{"formula": "4H-SiC", "sg": "P63mc", "case": "P on Si's site next to Ti on Si's site, 4H polytype, charge 0, spin 1/2, on the quasi-cubic site of Si and the quasi-cubic site of Si, about C1 symmetry, nucleus: Ti with 4 C at 2.02 to 2.11 Å, part of the defect and with the most spin", "xc": "DD-PBE0 on HSE06 geometries", "remark": "transition-metal guests' couplings missed their lab check; the orbital term is left out, and may be large", "⁴⁷Ti anisotropic hyperfine coupling b (A∥ = a + 2b) [MHz]": 11.2}
{"formula": "monoclinic HfO2", "sg": "P2_1/c", "case": "Hf-site Ti complexed with a F interstitial defect, charge -2, spin 1/2, about C1 symmetry, nucleus: Ti with 7 O at 1.97 to 2.39 Å, part of the defect and with the most spin", "xc": "PBEsol on HSE06 geometries", "remark": "transition-metal guests' couplings missed their lab check; the orbital term is left out, and may be large", "⁴⁷Ti anisotropic hyperfine coupling b (A∥ = a + 2b) [MHz]": 13.6}